DFT results

formula; system; method; remark; energy change on adsorption of the intact reactant (negative if bound) [eV]; E(separated products) − E(separated reactants) [eV]; ΔE (separated reactants → adsorbed products) [eV]; desorption energy of the gas-phase product [eV]
amorphous SiO2 with 1.4 free OH per nm²; "etch step (*O)Si(OH)3 + H2O(g) → *OH + Si(OH)4(g) (H2O breaking the last Si-O back bond; once the site has reacted with 2 H2O), at the Si that starts bonded to O at 1.61, O at 1.63, O at 1.63 and O at 1.63 Å, whose 1.63 Å bond breaks, 1.45 nm² cell"; RPBE//r2SCAN+rVV10; "not checked against measurements; one patch of a glass that a learned potential made; one site of one small amorphous model; the reference surface relaxed to a lower form; the surface is metastable, as it has a lower form"; -0.38; -0.03; 0.18; -0.21